First-principles data

Ga1 Mg2 Zn3 (P63/mmc, #194) / linear response in r2SCAN / electron-phonon coupling strength: 0.39
Ag1 O2 Y1 (R-3m, #166) / HSE06 / calculated energy gap: 3.82 eV
Ge4Te3Se (R3m), temperature: 900, bands: hse06, carriers: electrons, doping: 19 / r2SCAN's bands fitted to HSE06's (with spin-orbit coupling) / E_CBM − E_VBM of the bands used (HSE06+SOC): 0.57 eV
Zn2AuGaTe4 (I-42m), temperature: 600, bands: hse06, carriers: holes, doping: 19 / AMSET without the carriers' screening of phonons (r2SCAN's bands fitted to HSE06's, with spin-orbit coupling) / μ_h (AMSET, 600 K): 56 cm²/Vs / second-best-axis μ_p at 600 K computed with AMSET: 55 cm²/Vs / POP share of the total hole scattering rate at 600 K (pure crystal): 92 % / hole POP scattering rate at 600 K (undoped crystal): 59.8 per ps / μ_h (p = 10¹⁹ cm⁻³, 600 K, AMSET): 46 cm²/Vs / AMSET electrical conductivity at 600 K for a hole concentration of 10¹⁹ cm⁻³: 74 S/cm